First-principles data

## CF3CO adsorbed on Rh(111) precovered with 6.0 O per nm², 1.01 nm² cell
optB88-vdW//rev-vdW-DF2 results
remark: the same calculation in rev-vdW-DF2 missed its lab check on clean surfaces
energy of formation from H$_{2}$O(g), CH$_{4}$(g), HF(g) and H$_{2}$(g): 3.81 eV
change in adsorption energy relative to the clean surface (positive = weaker binding): 0.32 eV

## HfIr3 [Pm-3m]
HSE results
remark: not checked against measurements
G/A (ballistic) across (001): 0.785 ×10¹⁵ S/m²
G/A (ballistic) across (110): 0.765 ×10¹⁵ S/m²
G/A (ballistic) across (111): 0.787 ×10¹⁵ S/m²
direction-averaged specific Sharvin conductance: 0.780 ×10¹⁵ S/m²

## In-Ga-Zn oxide (amorphous, 1:1:4 metal atomic ratio), O atom (bonded to 1 In, 1 Ga and 2 Zn; 2.98 Å from the defect) at an O vacancy (charge 0; the missing O was bonded to 1 In, 1 Ga and 1 Zn; nearest metals In at 1.9 Å, Zn at 2.0 Å, Ga at 2.0 Å, Zn at 3.2 Å and Zn at 3.3 Å)
r²SCAN results
remark: such values missed their lab check; a learned potential made the glass; it may ionize in a larger cell
¹⁷O NMR quadrupolar coupling parameter C_Q: 2.26 MHz
EFG asymmetry parameter η: 0.58

## Al- and F-doped o-ZrO$_{2}$ (Pca2₁), Al on 3.12% of cation sites and F on 1.56% of anion sites, fully relaxed, single Zr$_{31}$AlO$_{63}$F SQS
GGA-PBEsol results
remark: not checked against measurements
Hill-averaged bulk modulus: 200 GPa
modulus of rigidity (Hill average): 99 GPa

## amorphous In-Zn oxide (In:Zn = 1:1), In atom (bonded to 6 O at 2.10 to 2.36 Å), defect-free, quenched sample 1
HSE06 on r²SCAN geometries results
remark: such values missed their lab check, which had only other elements; a learned potential made the glass; the sign means little, as η is near 1
¹¹⁵In C_Q: 166 MHz

## wurtzite AlN alloyed with La at 25% of the cation sites, zero pressure, single Al$_{36}$La$_{12}$N$_{48}$ SQS realization, uniform (no nucleation or domain walls) switching through the layered hexagonal structure
GGA-PBEsol results
remark: not checked against measurements
energy barrier for polarization reversal: 267.0 meV per formula unit
reaction energy of polarization switching, E$_{final}$ − E$_{initial}$, without dopant rearrangement: 16.9 meV per formula unit
P$_{sp}$ (half the switching charge along c): 114.7 μC/cm2

## hydrogen-terminated silicon (111) with one hydrogen atom on each outermost silicon atom, reacted hexafluoroacetylacetone (enol) (turned into C5H3F6O2 (with H from the slab, on Si)), at a coverage of 0.87/nm²
r²SCAN on r²SCAN+rVV10 geometries results
remark: other products may be lower
E$_{vac}$(with adsorbate) − E$_{vac}$(without adsorbate): 0.73 eV

## fluorinated alpha-Al$_{2}$O$_{3}$(0001), 15.3 F/nm², reaction Al* + 3 F* + 3 Hhfac(g) → Al vacancy + Al(hfac)3(g) + 3 HF(g) at a top Al atom (originally bonded to 3 O and 3 F), surface area of 1.37 nm² per cell
HSE06-D3(BJ)//r²SCAN+rVV10 results
remark: r2SCAN+rVV10 missed its lab check on which materials etch
energy of the overall reaction per atom removed: 3.14 eV

## TiCl4 adsorbed on fluorinated monoclinic ZrO2(001), with 7.5 bridging F per nm², coverage 0.93 per nm², intact
r²SCAN+rVV10 results
Q$_{Bader}$(adsorbate), net: -0.05 e
adsorption-induced vacuum level shift: 0.44 eV

## clean (110) surface of tungsten, reaction Hf(NMe2)4 → Hf(NMe2)3* + NMe2* (Hf(NMe2)4 = tetrakis(dimethylamido)hafnium) at a full inhibitor layer of thiophene (bound by thiophene → C4H4S*; 2.7 per nm²), 1.48 nm² supercell, gas pressure 10 Pa
transition-state theory on rev-vdW-DF2//r²SCAN+rVV10 results
remark: not checked against measurements; with estimated vibrations
log10 of the rate constant from the adsorbed state in s⁻¹ at 250 °C: -6.7

## amorphous In-Ga-Zn oxide (In:Ga:Zn = 2:1:2), O atom (neighbours Ga at 1.83 Å (which has 4 O), Ga at 1.95 Å (5 O), In at 2.21 Å (6 O); 3.92 Å from the defect) at an O vacancy (charge 0; the missing O was bonded to 2 In, 1 Ga and 1 Zn; nearest metals Zn at 1.5 Å, In at 1.9 Å, Ga at 2.5 Å, In at 2.6 Å and Zn at 3.1 Å)
r²SCAN results
remark: not checked against measurements; a learned potential made the glass; with the core hole its sign may differ
O 1s BE shift (initial state only) vs. mean O BE of the defect-free film: -0.26 eV
initial-state O 1s core-level shift (CLS) from the same atom's binding energy in the pristine structure: -0.44 eV

## gaseous HfF(NMe2)⁻, doublet, anion of: (dimethylamido)fluorohafnium
ωB97X-D3(BJ) results
Hirshfeld charge on Hf: -0.21 e
Hirshfeld charge on F: -0.36 e
sum of Hirshfeld atomic charges in the dimethylamido ligand: -0.43 e
Hirshfeld spin density on Hf: 0.97
Hirshfeld spin density on F: 0.00
Hirshfeld ρ$_{spin}$(NMe₂): 0.03

## OH-terminated α-cristobalite SiO$_{2}$(101) bearing 4.9 single Si–OH groups per square nanometer, Hf atom (in Cl2Hf; bonded to 2 Cl, and to 2 O of the surface) of the adsorbed product of the step O-H* + O-HfCl3* → (O)2HfCl2* + HCl (earlier: HfCl4 binds at O-H and loses Cl as HCl), at a coverage of 0.61/nm²
HSE06 ΔSCF on r²SCAN+rVV10 geometries results
remark: its lab check passed, but had no case like this; its calibration, in a metal, may not carry over; the product may have lower forms; less sure for a transition metal in a compound
Hf 4f7/2 binding energy (referenced to the vacuum level of the adsorbate-free surface, calibrated to one measured line): 23.32 eV

## gaseous Ir(OH)⁺, quartet, cation of: hydroxoiridium
ωB97M-V//ωB97X-D3(BJ) results
remark: the doublet is spin-contaminated, so the true gap may differ much
electronic spin-state splitting E$_{doublet}$ − E$_{quartet}$: 0.28 eV

## aqueous [Sr(H3SiO4)(H2O)6]⁺, distorted dodecahedral, singlet, ligand bound by 1 O and 1 OH, protonated at O ×2 and coordinated O; ligand, in any protonation state: silicate
B3LYP-D4/C-PCM with no outer waters results
Sr–ligand bond length (O donor): 2.581 Å
bond length from Sr to the ligand's OH: 2.674 Å
shortest strontium–water bond length: 2.599 Å
length of the longest strontium–water bond: 2.735 Å

## polar orthorhombic (Pca21) HfO$_{2}$ with Al on 6.25% of the cation sites and Nb on 6.25% of the cation sites, stress-free, one Hf$_{28}$Al$_{2}$Nb$_{2}$O$_{64}$ SQS, monodomain, 1 = long axis, 3 = polarization direction with fluorite as the nonpolar reference
r²SCAN+rVV10 results
clamped-ion piezoelectric stress constant e33: 0.59 C m⁻²
ionic contribution to the piezoelectric coefficient e33: -2.16 C m⁻²
clamped-ion elastic constant C33: 460 GPa